compound	symmetry	functional	reflectance (450 nm) [%]	reflectance (550 nm) [%]	reflectance (633 nm) [%]	reflectance (650 nm) [%]
orthorhombic Sc₅Mo₂C₇	Cmmm, no. 65	DFT-r2SCAN	45	44	41	41
orthorhombic BaSrPdSi₃	Fmmm, no. 69	DFT-r2SCAN	36	32	37	39